Calculated properties

r2SCAN run on NaCm(CO3)2 (Pmc21, #26) finished: O 2p orbital occupancy per atom = 4.7, mean energy of the filled oxygen 2p states measured from the valence band edge = -3.47 eV
r2SCAN run on Y2Sc2Ge2O (I4/mmm) finished: Ge 4p orbital occupancy per atom = 3.4, band center ε_4p − EF of occupied Ge states = -2.49 eV, O 2p orbital occupancy per atom = 4.9, band center ε_2p − EF of occupied O states = -6.75 eV
r²SCAN+rVV10 run on C5H7NO5S (P21/c) finished: C 2p orbital occupancy per atom = 2.7, mean energy of the filled carbon 2p states measured from the valence band edge = -4.84 eV, H 1s orbital occupancy per atom = 0.7, mean energy of the filled hydrogen 1s states measured from the valence band edge = -5.04 eV, O 2p orbital occupancy per atom = 4.6, mean energy of the filled oxygen 2p states measured from the valence band edge = -3.49 eV
r2SCAN run on Ba3Er4O9 (R32, #155) finished: Ba 5p orbital occupancy per atom = 5.9, mean energy of the filled barium 5p states measured from the valence band edge = -10.95 eV, Er 5d orbital occupancy per atom = 1.3, mean energy of the filled erbium 5d states measured from the valence band edge = -1.92 eV, O 2p orbital occupancy per atom = 5.1, mean energy of the filled oxygen 2p states measured from the valence band edge = -1.27 eV
r2SCAN run on CLaMo2Si2Y (Cm, #8) finished: La 5d orbital occupancy per atom = 2.2, La 4f orbital occupancy per atom = 0.2, band center ε_4f − EF of occupied La states = -1.94 eV, Y 4d orbital occupancy per atom = 1.9, Mo 4d orbital occupancy per atom = 5.2, band center ε_4d − EF of occupied Mo states = -2.48 eV
r²SCAN+rVV10 run on C4H4N2O3 (P21/c) finished: C 2p orbital occupancy per atom = 2.2, mean energy of the filled carbon 2p states measured from the valence band edge = -5.82 eV, H 1s orbital occupancy per atom = 0.6, mean energy of the filled hydrogen 1s states measured from the valence band edge = -6.17 eV, O 2p orbital occupancy per atom = 4.6, mean energy of the filled oxygen 2p states measured from the valence band edge = -2.91 eV
r²SCAN+U run on LaMnO4 (P21/c) finished: La 5d orbital occupancy per atom = 1.1, mean energy of the filled lanthanum 5d states measured from the valence band edge = -3.73 eV, La 4f orbital occupancy per atom = 0.2, mean energy of the filled lanthanum 4f states measured from the valence band edge = -2.74 eV, Mn 3d orbital occupancy per atom = 4.8, mean energy of the filled manganese 3d states measured from the valence band edge = -4.50 eV
r²SCAN+rVV10 run on C10H10MnN4O10 (P21/c) finished: N 2p orbital occupancy per atom = 3.3, mean energy of the filled nitrogen 2p states measured from the valence band edge = -6.15 eV, H 1s orbital occupancy per atom = 0.4, mean energy of the filled hydrogen 1s states measured from the valence band edge = -8.84 eV
r2SCAN run on Y2RhSb (Amm2) finished: Sb 5p orbital occupancy per atom = 3.8, band center ε_5p − EF of occupied Sb states = -2.97 eV
r2SCAN run on B4H16NaYb (C2/c, #15) finished: Yb 5d orbital occupancy per atom = 1.8, mean energy of the filled ytterbium 5d states measured from the valence band edge = -2.70 eV, Yb 4f orbital occupancy per atom = 13.1, mean energy of the filled ytterbium 4f states measured from the valence band edge = -1.36 eV, B 2p orbital occupancy per atom = 2.7, mean energy of the filled boron 2p states measured from the valence band edge = -1.49 eV
r²SCAN+rVV10 run on C4H4O2N2 (P21/c, #14) finished: C 2p orbital occupancy per atom = 2.5, mean energy of the filled carbon 2p states measured from the valence band edge = -5.73 eV, H 1s orbital occupancy per atom = 0.6, mean energy of the filled hydrogen 1s states measured from the valence band edge = -6.80 eV, O 2p orbital occupancy per atom = 4.5, mean energy of the filled oxygen 2p states measured from the valence band edge = -3.01 eV
r2SCAN run on AlGa2V6 (P-1, #2) finished: V 3d orbital occupancy per atom = 4.0, band center ε_3d − EF of occupied V states = -1.37 eV, Ga 4s orbital occupancy per atom = 1.1, band center ε_4s − EF of occupied Ga states = -7.18 eV, Ga 4p orbital occupancy per atom = 2.5, band center ε_4p − EF of occupied Ga states = -3.44 eV
r²SCAN+rVV10 run on PdS4Sb2 (P21/c, #14) finished: Pd 4d orbital occupancy per atom = 8.9, mean energy of the filled palladium 4d states measured from the valence band edge = -2.91 eV, Sb 5s orbital occupancy per atom = 1.8, mean energy of the filled antimony 5s states measured from the valence band edge = -8.60 eV, Sb 5p orbital occupancy per atom = 2.4, S 3p orbital occupancy per atom = 4.5
r2SCAN run on TiMnAl2 (P4/mmm) finished: Ti 3d orbital occupancy per atom = 3.1, band center ε_3d − EF of occupied Ti states = -1.59 eV, Mn 3d orbital occupancy per atom = 5.7, band center ε_3d − EF of occupied Mn states = -2.62 eV, Al 3p orbital occupancy per atom = 2.5, band center ε_3p − EF of occupied Al states = -3.28 eV
r2SCAN run on Ca3Mg3InGa2 (P-62m) finished: In 5s orbital occupancy per atom = 1.6, band center ε_5s − EF of occupied In states = -5.63 eV, In 5p orbital occupancy per atom = 3.8, band center ε_5p − EF of occupied In states = -1.78 eV, Ga 4s orbital occupancy per atom = 1.6, band center ε_4s − EF of occupied Ga states = -5.80 eV
r2SCAN run on C2TiV3Zn2 (P3m1, #156) finished: Ti 3d orbital occupancy per atom = 2.9, band center ε_3d − EF of occupied Ti states = -2.28 eV, V 3d orbital occupancy per atom = 3.9, band center ε_3d − EF of occupied V states = -2.30 eV, Zn 3d orbital occupancy per atom = 9.9, band center ε_3d − EF of occupied Zn states = -6.89 eV
r2SCAN run on La2Rh3Sn5 (Cmc21) finished: Sn 5s orbital occupancy per atom = 1.4, band center ε_5s − EF of occupied Sn states = -7.50 eV, Sn 5p orbital occupancy per atom = 2.5, band center ε_5p − EF of occupied Sn states = -2.94 eV
r2SCAN run on Hf5ZrC4 (C2/m) finished: Hf 5d orbital occupancy per atom = 2.8, Zr 4d orbital occupancy per atom = 2.8, C 2p orbital occupancy per atom = 3.3, band center ε_2p − EF of occupied C states = -3.38 eV
r2SCAN run on AuRh2Ru (P4/mmm, #123) finished: Ru 4d orbital occupancy per atom = 7.1, band center ε_4d − EF of occupied Ru states = -3.27 eV, Rh 4d orbital occupancy per atom = 8.2, band center ε_4d − EF of occupied Rh states = -2.72 eV, Au 5d orbital occupancy per atom = 9.7, band center ε_5d − EF of occupied Au states = -4.55 eV
r2SCAN run on Al5CuRh6 (Cmmm, #65) finished: Rh 4d orbital occupancy per atom = 8.5, band center ε_4d − EF of occupied Rh states = -2.96 eV, Cu 3d orbital occupancy per atom = 9.7, band center ε_3d − EF of occupied Cu states = -2.39 eV, Al 3p orbital occupancy per atom = 2.0, band center ε_3p − EF of occupied Al states = -4.30 eV
r²SCAN+rVV10 run on C12H13NO2 (P21, #4) finished: N 2p orbital occupancy per atom = 3.6, mean energy of the filled nitrogen 2p states measured from the valence band edge = -4.45 eV
r2SCAN run on Au2NiZn3Zr3 (P-62m, #189) finished: Zr 4d orbital occupancy per atom = 3.3, band center ε_4d − EF of occupied Zr states = -2.23 eV, Ni 3d orbital occupancy per atom = 8.9, band center ε_3d − EF of occupied Ni states = -1.92 eV, Au 5d orbital occupancy per atom = 9.5, band center ε_5d − EF of occupied Au states = -5.67 eV
r2SCAN run on In4ScY5 (P4/mmm, #123) finished: Y 4d orbital occupancy per atom = 2.1, band center ε_4d − EF of occupied Y states = -1.68 eV, Sc 3d orbital occupancy per atom = 1.7, band center ε_3d − EF of occupied Sc states = -0.75 eV, In 5s orbital occupancy per atom = 1.2, band center ε_5s − EF of occupied In states = -5.83 eV
r2SCAN run on GaGe3Ni3 (R-3, #148) finished: Ge 4s orbital occupancy per atom = 1.4, band center ε_4s − EF of occupied Ge states = -9.39 eV, Ge 4p orbital occupancy per atom = 2.8, band center ε_4p − EF of occupied Ge states = -4.53 eV